When a F-for-Te substitution in kesterite SnZnAg₂Te₄ (growth conditions most conducive to defect formation) is calculated with r²SCAN+rVV10 with HSE06 band edges, the formation energy with Fermi level in mid gap is 1.64 eV.

We ran HSE06 on a (102)-oriented surface of In₂CuAgS₄ (space group I4̄) (S-terminated, with AgCuIn₂S₃ beneath, from the bulk band edges) and found that its electron affinity is 4.8 eV.

We ran r²SCAN+rVV10 on a chemically disordered alloy of GaS₀.₈₈₆Te₀.₁₁₄ (space group P6₃/mmc) (remark: The cell didn't keep the structure that is given, since the atoms of one kind of site moved 0.13 Å together, so its values are those of a distorted form) and found that its mean lengths of the given structures bonds (Ga–Te) is 2.61 Å and its mean lengths of the given structures bonds (Ga–S) is 2.34 Å.

We ran r²SCAN on a (111)-oriented surface of Al₉Rh₂ (space group P2₁/c) (Al-terminated, with Al and 2 Al beneath) and found that its tensile surface stress averaged over directions is 1.6 N/m.